| Crystal | Symmetry | Case | Theory | Remark | ΔE_sub [eV] |
|---|---|---|---|---|---|
| B5N3P2 | Imm2, orthorhombic | C_N (site 2 of 2), 1/21 substitution | vdW-DF-cx | doubtful: it includes the strain energy of another functional's geometry | 1.70 |
| CdI2-type HfTe2 | - | Pt_Hf, 1/9 substitution | r²SCAN+rVV10 | - | 2.60 |
| Zr5Te4 | I4/m | Ca substituting for Zr (12-fold site), 1 in 15 | r2SCAN meta-GGA | - | 1.17 |
| SrPd2Bi | R-3m, rhombohedral | Mg_Bi, 1/8 substitution | r²SCAN+SOC | - | -0.09 |
| GaAl6As7 | R3, rhombohedral | Se_As (site 1 of 3), 1/28 substitution | GAM | doubtful: it includes the strain energy of another functional's geometry | 0.74 |
| SrRhNiGa2 | I-4m2, tetragonal | Pt_Rh, 1/5 substitution | r2SCAN meta-GGA | - | -0.33 |
| Pb6S5Te | P2/m, monoclinic | Bi_Te, 1/4 substitution | WC | doubtful: it includes the strain energy of another functional's geometry | 1.55 |
| MgLaAu4Zn2 | R-3m, rhombohedral | Li_Mg, 1/4 substitution | HSE06 hybrid DFT | doubtful | 0.04 |
| NiIn3 | P4_2/mnm, tetragonal | Cd_In (6-fold site), 1/24 substitution | HSE06 hybrid DFT | - | -0.15 |
| CaHBr2 | P-1, triclinic | I_Br (site 2 of 2), 1/16 substitution | r2SCAN meta-GGA | - | 0.63 |
| LaAu2ZnAl2 | C2/m, monoclinic | Ni_Au, 1/8 substitution | HSE06 hybrid DFT | - | 0.47 |
| PtTe | R-3m, rhombohedral | W_Pt, 1/14 substitution | HSE06 hybrid DFT | doubtful: it includes the strain energy of another functional's geometry | 2.13 |